Computed values

According to r²SCAN, a substitutional Se impurity at the O site in polar orthorhombic zirconia (at the 4a Wyckoff position with 3 Zr + 1 O neighbours, average distance 2.23 Å) (remark: this charge state isn't settled) has a Bader charge of the Se atom (defect charge -2) of -1.03 e and a Bader charge of the Se atom (defect charge -4) of -1.05 e.
According to r²SCAN+rVV10, Se on S's site in 3R-MoS2 (space group R3m) (on the 3a site with 3 Mo neighbours at a mean 2.40 Å) has a Bader charge of the Se atom (defect charge 0) of -0.45 e.